DFT results

| Crystal | Symmetry | Case | Method | Remark | Result |
|---|---|---|---|---|---|
| α-alumina | R-3c, No. 167 | Zn-Mg pair (Zn<sub>Al</sub>–Mg<sub>Al</sub>), charge -1, spin 1/2, about C1 symmetry, nucleus: O with 3 Al at 1.82 to 1.92 Å and 1 Zn at 1.95 Å, 2.66 Å from the atom with the most spin | r²SCAN on HSE06 geometries | HSE06, which gave the structure, may spread the hole too far; in a test radical the isotropic part was over 25% off the all-electron value | ¹⁷O Fermi contact term -6.50 MHz; axial component of the ¹⁷O hyperfine tensor, (A∥ − A<sub>iso</sub>)/2 -6.82 MHz |
| monoclinic HfO2 | P21/c | Si on Hf's site next to Zr on Hf's site, charge +1, spin 1/2, about C1 symmetry, nucleus: O with 1 Si at 1.78 Å, 1 Hf at 2.39 Å and 1 Zr at 2.52 Å, 2.18 Å from the atom with the most spin | PBEsol on HSE06 geometries | - | ¹⁷O Fermi contact term -39.8 MHz; axial component of the ¹⁷O hyperfine tensor, (A∥ − A<sub>iso</sub>)/2 -63.6 MHz; ¹⁷O nuclear quadrupole coupling e²Qq/h 6.54 MHz; atomic spin population (Voronoi partitioning) 0.409 electrons |
| zinc oxide | - | Na-Na pair (Na<sub>Zn</sub>–Na<sub>Zn</sub>), charge -1, spin 1/2, about Cs symmetry, nucleus: O with 3 Zn at 1.92 to 1.93 Å and 1 Na at 2.19 Å, 3.3 Å from the atom with the most spin | HSE | - | ¹⁷O Fermi contact term -3.39 MHz; axial component of the ¹⁷O hyperfine tensor, (A∥ − A<sub>iso</sub>)/2 -4.51 MHz; ¹⁷O nuclear quadrupole coupling e²Qq/h 3.55 MHz; asymmetry parameter η 0.16; atomic spin population (Voronoi partitioning) 0.025 electrons; atomic s spin population ρ<sub>s</sub> (PAW sphere) 0.001 electrons |
| cubic yttrium oxide | Ia-3, No. 206 | Zr-Hf pair (Zr<sub>Y</sub>–Hf<sub>Y</sub>), charge +1, spin 1/2, on the Y site with 6 O at a mean 2.28 Å and the Y site with 6 O at a mean 2.28 Å, about C1 symmetry, nucleus: O with 4 Y at 2.23 to 2.30 Å, 4.45 Å from the atom with the most spin | DD-PBE0 on HSE06 geometries | - | ¹⁷O Fermi contact term -11.1 MHz; axial component of the ¹⁷O hyperfine tensor, (A∥ − A<sub>iso</sub>)/2 -3.19 MHz; ¹⁷O nuclear quadrupole coupling e²Qq/h -0.76 MHz; atomic spin population (Voronoi partitioning) 0.055 electrons |
| monoclinic ZrO2 | P21/c | Sc on Zr's site, charge 0, spin 1/2, about C1 symmetry, nucleus: O with 3 Zr at 2.05 to 2.21 Å, 2.7 Å from the atom with the most spin | r²SCAN on HSE06 geometries | a lower, rearranged state exists; in a test radical the isotropic part was over 25% off the all-electron value | ¹⁷O Fermi contact term -14.2 MHz; axial component of the ¹⁷O hyperfine tensor, (A∥ − A<sub>iso</sub>)/2 -12.5 MHz |
| ordered Hf<sub>0.5</sub>Zr<sub>0.5</sub>O<sub>2</sub> | Pc, No. 7 | Ti-Al pair (Ti<sub>Hf</sub>–Al<sub>Hf</sub>), polar orthorhombic phase, Hf and Zr in alternate (001) planes, charge 0, spin 1/2, about C1 symmetry, nucleus: O with 1 Al at 2.02 Å, 1 Hf at 2.05 Å, 1 Zr at 2.19 Å and 1 O at 2.26 Å, 2.26 Å from the atom with the most spin | DD-PBE0 on HSE06 geometries | a lower, rearranged state exists | ¹⁷O Fermi contact term -56.6 MHz; axial component of the ¹⁷O hyperfine tensor, (A∥ − A<sub>iso</sub>)/2 -39.5 MHz; ¹⁷O nuclear quadrupole coupling e²Qq/h -2.80 MHz; atomic spin population (Voronoi partitioning) 0.238 electrons |
| cubic indium oxide | - | Pd incorporated on the In sublattice, charge 0, spin 1/2, on the In site with 6 O at a mean 2.18 Å, about Ci symmetry, nucleus: O with 3 In at 2.11 to 2.18 Å and 1 Pd at 2.27 Å, 2.27 Å from the atom with the most spin, mean of 2 alike | HSE | - | ¹⁷O Fermi contact term -76.5 MHz; axial component of the ¹⁷O hyperfine tensor, (A∥ − A<sub>iso</sub>)/2 -21.7 MHz; ¹⁷O nuclear quadrupole coupling e²Qq/h 1.51 MHz; asymmetry parameter η 0.48; atomic spin population (Voronoi partitioning) 0.135 electrons; atomic s spin population ρ<sub>s</sub> (PAW sphere) 0.010 electrons |
| rutile tin dioxide | - | Pd incorporated on the Sn sublattice, charge -1, spin 1/2, about C2h symmetry, nucleus: O with 2 Sn at 1.99 to 2.00 Å and 1 Pd at 2.19 Å, 2.19 Å from the atom with the most spin, mean of 2 alike | DD-PBE0 on HSE06 geometries | - | ¹⁷O Fermi contact term -95.7 MHz; axial component of the ¹⁷O hyperfine tensor, (A∥ − A<sub>iso</sub>)/2 -19.9 MHz; ¹⁷O nuclear quadrupole coupling e²Qq/h 6.65 MHz; atomic spin population (Voronoi partitioning) 0.124 electrons |
| HfSiO4 | I41/amd | Al on Si's site next to F on O's site, charge +1, spin 1/2, about C1 symmetry, nucleus: O with 1 Si at 1.63 Å and 2 Hf at 2.11 to 2.31 Å, 2.76 Å from the atom with the most spin | r²SCAN on HSE06 geometries | in a test radical the isotropic part was over 25% off the all-electron value | ¹⁷O Fermi contact term -6.01 MHz; axial component of the ¹⁷O hyperfine tensor, (A∥ − A<sub>iso</sub>)/2 -7.79 MHz |
| rutile germanium dioxide | P4<sub>2</sub>/mnm, No. 136 | vanadium incorporated on the Ge sublattice, charge 0, spin 1/2, about D2h symmetry, nucleus: O with 3 Ge at 1.88 to 1.91 Å, 3.34 Å from the atom with the most spin, mean of 4 alike | HSE | - | ¹⁷O Fermi contact term -0.52 MHz; axial component of the ¹⁷O hyperfine tensor, (A∥ − A<sub>iso</sub>)/2 -0.27 MHz; ¹⁷O nuclear quadrupole coupling e²Qq/h 8.02 MHz; asymmetry parameter η 0.07; atomic spin population (Voronoi partitioning) 0.001 electrons |
| zircon-type ZrSiO<sub>4</sub> | - | H-F pair (H<sub>i</sub>–F<sub>O</sub>), charge +1, spin 1/2, about C1 symmetry, nucleus: O with 1 Si at 1.61 Å and 2 Zr at 2.12 to 2.20 Å, 2.12 Å from the atom with the most spin | PBEsol on HSE06 geometries | this charge is never the stable one | ¹⁷O Fermi contact term 5.99 MHz; axial component of the ¹⁷O hyperfine tensor, (A∥ − A<sub>iso</sub>)/2 -2.04 MHz; ¹⁷O nuclear quadrupole coupling e²Qq/h 2.55 MHz; atomic spin population (Voronoi partitioning) 0.036 electrons |
| tetragonal SrTiO3 | I4/mcm | Rh on Ti's site, charge 0, spin 1/2, about C1 symmetry, nucleus: O with 2 Ti at 1.93 to 1.98 Å and 2 Sr at 2.64 to 2.68 Å, 4.26 Å from the atom with the most spin | PBEsol on HSE06 geometries | some of the distortion may be the host's own | ¹⁷O Fermi contact term -1.09 MHz; axial component of the ¹⁷O hyperfine tensor, (A∥ − A<sub>iso</sub>)/2 -1.96 MHz; ¹⁷O nuclear quadrupole coupling e²Qq/h -0.77 MHz; atomic spin population (Voronoi partitioning) 0.012 electrons |
| MgO | Fm-3m | Li on Mg's site next to Na on Mg's site, charge -1, spin 1/2, about Cs symmetry, nucleus: O with 4 Mg at 2.00 to 2.05 Å, 1 Li at 2.11 Å and 1 Na at 2.20 Å, 3.27 Å from the atom with the most spin | r²SCAN on HSE06 geometries | HSE06, which gave the structure, may spread the hole too far; in a test radical the isotropic part was over 25% off the all-electron value | ¹⁷O Fermi contact term -8.04 MHz; axial component of the ¹⁷O hyperfine tensor, (A∥ − A<sub>iso</sub>)/2 -11.4 MHz |
| Si2N2O | Cmc21 | Al on Si's site next to P on Si's site, charge -1, spin 1/2, about C1 symmetry, nucleus: O with 1 P at 1.61 Å and 1 Al at 1.78 Å, 1.61 Å from the atom with the most spin | r²SCAN on HSE06 geometries | this charge is never the stable one; in a test radical the isotropic part was over 25% off the all-electron value | ¹⁷O Fermi contact term -94.5 MHz; axial component of the ¹⁷O hyperfine tensor, (A∥ − A<sub>iso</sub>)/2 -32.7 MHz |
| monoclinic gallium oxide | - | F-Ca pair (F<sub>O</sub>–Ca<sub>Ga</sub>), charge +1, spin 1/2, on the O site with 3 Ga at a mean 1.91 Å and the Ga site with 6 O at a mean 2.00 Å, about C1 symmetry, nucleus: O with 2 Ga at 1.90 to 2.07 Å and 1 Ca at 2.31 Å, with the most spin | PBEsol on HSE06 geometries | - | ¹⁷O Fermi contact term -24.6 MHz; axial component of the ¹⁷O hyperfine tensor, (A∥ − A<sub>iso</sub>)/2 -75.1 MHz; ¹⁷O nuclear quadrupole coupling e²Qq/h -6.80 MHz; atomic spin population (Voronoi partitioning) 0.514 electrons |
| rutile titanium dioxide | - | vacancy-Ga pair (v<sub>O</sub>–Ga<sub>Ti</sub>), charge +2, spin 1/2, about C1 symmetry, nucleus: O with 3 Ti at 1.90 to 2.01 Å, 2.77 Å from the atom with the most spin, mean of 2 alike | HSE | - | ¹⁷O Fermi contact term -5.37 MHz; axial component of the ¹⁷O hyperfine tensor, (A∥ − A<sub>iso</sub>)/2 -3.95 MHz; ¹⁷O nuclear quadrupole coupling e²Qq/h 1.85 MHz; asymmetry parameter η 0.82; atomic spin population (Voronoi partitioning) 0.021 electrons; atomic s spin population ρ<sub>s</sub> (PAW sphere) 0.001 electrons |
| hexagonal lanthanum oxide | P-3m1, No. 164 | Cr incorporated on the La sublattice, charge 0, spin 3/2, about Cs symmetry, nucleus: O with 1 Cr at 1.93 Å and 3 La at 2.46 to 2.56 Å, 1.93 Å from the atom with the most spin, mean of 2 alike | DD-PBE0 on HSE06 geometries | - | ¹⁷O Fermi contact term -1.34 MHz; axial component of the ¹⁷O hyperfine tensor, (A∥ − A<sub>iso</sub>)/2 3.36 MHz; ¹⁷O nuclear quadrupole coupling e²Qq/h -2.53 MHz; atomic spin population (Voronoi partitioning) 0.050 electrons |
| alpha-quartz silica | - | Sn-Hf pair (Sn<sub>Si</sub>–Hf<sub>Si</sub>), charge +1, spin 1/2, about C1 symmetry, nucleus: O with 1 Si at 1.61 Å and 1 Hf at 1.89 Å, 2.54 Å from the atom with the most spin | HSE | - | ¹⁷O Fermi contact term -6.83 MHz; axial component of the ¹⁷O hyperfine tensor, (A∥ − A<sub>iso</sub>)/2 -7.17 MHz; ¹⁷O nuclear quadrupole coupling e²Qq/h -2.81 MHz; asymmetry parameter η 0.38; atomic spin population (Voronoi partitioning) 0.038 electrons; atomic s spin population ρ<sub>s</sub> (PAW sphere) 0.001 electrons |